Task: estimate the r²SCAN ΔSCF on r²SCAN+rVV10 geometries result for an N atom (bonded to 2 C, and to Ge of the surface) of intact adsorbed pyridine on bare Ge(100) slab with p(2×2) dimer buckling (coverage 0.78 per nm²) (remark: not checked against measurements).
Answer: initial-state part of the N 1s shift (relative to N bonded to 2 C in gaseous pyridine) 3.12 eV

Task: estimate the r²SCAN ΔSCF on r²SCAN+rVV10 geometries result for a surface N atom (bonded to 5 Ti, and to Mo of the adsorbate; level with the adsorbate-free surface's top heavy atom) beside the adsorbed product of the step MoF6 → MoF5* + F* on pristine TiN (100) facet (coverage 0.86 per nm²) (remark: its lab check passed, but had no case like this; the program warned about the relaxation's electronic state; may be in another magnetic state; the product may have lower forms).
Answer: ΔBE_initial(N 1s) vs. substrate peak 0.28 eV